Compound, Method, Remark, Result
P42/mnm TiO2(100) on Fm-3m LaP(100), r2SCAN+rVV10 with HSE06 band edges, -, valence-band edge of TiO2 above that of LaP -3.23 eV; conduction-band edge of TiO2 above that of LaP 0.07 eV
Pnma NdGaO3(100) on F-43m SiC(110), r2SCAN+rVV10 with HSE06 band edges, 4f levels left out, valence-band edge of NdGaO3 above that of SiC -2.49 eV; conduction-band edge of NdGaO3 above that of SiC 0.96 eV